DFT results

Crystal, Case, Theory, Remark, "log10 of the number of barrier crossings per second per free site from the gas at 1 Torr, 100 °C", "log10 of the number of barrier crossings per second per free site from the gas at 1 Torr, 200 °C", "log10 of the number of barrier crossings per second per free site from the gas at 1 Torr, 300 °C", "log10 of the number of barrier crossings per second per free site from the gas at 1 Torr, 400 °C", "Base-10 logarithm of the rate constant (s⁻¹) at 100 °C, with the adsorbed state as the initial state", "Base-10 logarithm of the rate constant (s⁻¹) at 200 °C, with the adsorbed state as the initial state"
α-cristobalite SiO2(101) with 4.9 single silanols per nm², "reaction O-Mn(C5H5)* + H2S → O-Mn(SH)* + CpH (co-reactant's ligand exchange; following O-H* + MnCp2 → O-Mn(C5H5)* + CpH; the grafted Mn is bonded to one O and one OH of the surface), 1.63 nm² cell", transition-state theory on rev-vdW-DF2//r2SCAN+rVV10, r2SCAN+rVV10 missed its lab check on barriers; the reference surface isn't in its lowest form; the reference surface relaxed to a lower form, 3.7, 3.3, 3.1, 3.0, 8.7, 9.4